With rev-vdW-DF2//r²SCAN+rVV10, we obtain for the etch step (*Si)(*SiH)2Si• + CF4(g) → (*Si)(*SiH)2SiF + CF3(g) (the dangling bond taking F from CF4) on Si(110), with one H on each top Si atom (1.25 nm² cell) (remark: not checked against measurements) an energy of adsorption before reaction (negative = favourable) of -0.13 eV, an E_rxn (non-interacting products minus non-interacting reactants) of -0.25 eV, a reaction energy from separated reactants to adsorbed products of -0.41 eV and a desorption energy E_des of the volatile product of 0.16 eV.
With r²SCAN+rVV10, we obtain for the reaction O-SiMe2(NMe2)* + H2O → O-SiMe2(OH)* + HNMe2 (co-reactant's ligand exchange; following O-H* + SiMe2(NMe2)2 → O-SiMe2(NMe2)* + HNMe2; the grafted Si is bonded to one O of the surface) on non-crystalline InGaZnO4 bearing 6.9 surface OH groups per nm² (1.16 nm² supercell) (remark: not checked against measurements; one patch of a glass that a learned potential made) a pre-reaction adsorption energy (negative = energetically favorable) of -0.75 eV, an E_rxn (non-interacting reactants to non-interacting products) of -0.41 eV and an E_rxn at the preferred site among those considered (non-interacting reactants to non-interacting products) of -0.49 eV.
With rev-vdW-DF2//r²SCAN+rVV10, we obtain for the reaction O-Si(OEt)3* + O3 → O-Si(OEt)2(OCHMe-OOOH)* (oxidant's insertion; following O-H* + Si(OEt)4 → O-Si(OEt)3* + EtOH; the grafted Si is bonded to one O of the surface) on α-cristobalite SiO2(101) terminated by 4.9 non-geminal single silanol groups per nm² (1.63 nm² surface cell) (remark: not checked against measurements) a ΔE_ads before reaction (negative if bound) of -0.28 eV and a reaction energy with the separated reactants as the zero of energy, to the product of -2.25 eV.
Calculations on the reaction N-GaEt2* + N2H4 → N-GaEt(NHNH2)* + C2H6 (co-reactant's ligand exchange; following N-H* + GaEt3 → N-GaEt2* + C2H6; the grafted Ga is bonded to one N and one NH2 of the surface) on β-Si3N4(0001) surface with 6.0 NH2/nm² and 6.0 NH/nm² (1.50 nm² supercell) with r²SCAN+rVV10 (remark: not checked against measurements) yield a pre-reaction adsorption energy (negative = energetically favorable) of -0.59 eV, an E_rxn (non-interacting reactants to non-interacting products) of -0.61 eV, an E_rxn at the preferred site among those considered (non-interacting reactants to non-interacting products) of -1.10 eV, a reaction energy from isolated reactants to adsorbed products (before desorption) of -0.90 eV and an E_des of the gas-phase product of 0.29 eV.
Calculations on the reaction GeH3SiH3(g) → GeH2SiH3* + H* (dissociative adsorption) at the two atoms of one dimer (bare Ge and bare Ge) on Ge(001)-(2×1):H surface, apart from the reacting sites (2.56 nm² surface cell) with r²SCAN+rVV10 (remark: not checked against measurements) yield a ΔE_ads before reaction (negative if bound) of -0.54 eV and a reaction energy with the separated reactants as the zero of energy, to the product of -2.00 eV.
With rev-vdW-DF2//r²SCAN+rVV10, we obtain for the etch step (*Ge)(*GeCl)(*Si)SiCl + H(g) → Si-H-Ge, with the radical bridging the two atoms whose bond has parted (H• breaking the Si-Ge back bond, from the Si side) on 2×1-reconstructed Si0.5Ge0.5(100) surface, one Cl per dimer atom (1.22 nm² surface cell) (remark: not checked against measurements; one random arrangement of the alloy) an adsorption energy of the reactant in the initial state, negative when bound of -0.07 eV.
Calculations on the etch step NF3(g) → F (on 1 Mg) + NF2 (on 3 Mg and 1 O), with the surface's O-Mg and Mg-O parted (NF3 breaking its N-F bond) on bare (100)-oriented MgO substrate (1.41 nm² surface cell) with RPBE//r²SCAN+rVV10 (remark: not checked against measurements) yield an energy of adsorption before reaction (negative = favourable) of 0.15 eV and a product energy minus the sum of the isolated reactant energies of -0.15 eV.
With r²SCAN+rVV10, we obtain for the reaction CoCp(CO)2 → Co(C5H5)(CO)* + CO* (dissociative adsorption) on adsorbate-free Ta(110) (1.23 nm² surface cell) (remark: not checked against measurements) a ΔE_ads before reaction (negative if bound) of -6.79 eV, a reaction energy with the separated reactants as the zero of energy, to the product of -6.37 eV and an energy of the product at the best site found, relative to the separated reactants of -6.99 eV.
With HSE06-D3(BJ)//r²SCAN+rVV10 with a CCSD(T) cluster correction, we obtain for the etch step F(g) → F (on the site's own C), with the surface's C-C parted (the first reaction of F• near the C-C back bond of (*C)2(*CF)CF) on diamond(100)-(2×1), with one F on each dimer atom (1.01 nm² cell) (remark: not checked against measurements) an adsorption energy of the reactant in the initial state, negative when bound of 0.02 eV and a reaction energy with the separated reactants as the zero of energy of 1.63 eV.
Calculations on the etch step CF4(g) → CF3 (on 1 Al and 1 O) + F (on 1 Al) (CF4 breaking its C-F bond) on amorphous Al2O3 with no adsorbates or capping groups (1.11 nm² surface cell) with RPBE//r²SCAN+rVV10 (remark: not checked against measurements; one patch of a glass that a learned potential made) yield an energy of adsorption before reaction (negative = favourable) of 0.11 eV and a product energy minus the sum of the isolated reactant energies of -1.69 eV.
Calculations on the reaction PH3(g) + Cl* → PH2* + HCl(g) (exchange with a surface group; the molecule's H atom bonds to the surface group's Cl atom, and the rest of the molecule stays on the surface) at a surface Ga atom on GaP(001)-(2×4) with mixed dimers and no other adsorbates (one P neighbour carrying H, 2.36 nm² slab cell) with r²SCAN+rVV10 (remark: not checked against measurements) yield a pre-reaction adsorption energy (negative = energetically favorable) of -0.75 eV, an E_rxn (non-interacting reactants to non-interacting products) of 0.65 eV, a reaction energy from isolated reactants to adsorbed products (before desorption) of 0.41 eV and an E_des of the gas-phase product of 0.24 eV.
Calculations on the ligand transfer Cl* + Hacac → acac* + HCl, which hands acac to the added Co atom (originally bonded to 4 Cl) on CoCl2(10-14) with one added CoCl2 unit (1.49 nm² cell) with RPBE//r²SCAN+rVV10 (remark: not checked against measurements) yield an adsorption energy of the reactant in the initial state, negative when bound of -0.42 eV, an energy of the separated products relative to the separated reactants of -0.07 eV, a reaction energy from the separated reactants to the adsorbed products, before desorption of 0.00 eV and a desorption energy of the volatile product of -0.06 eV.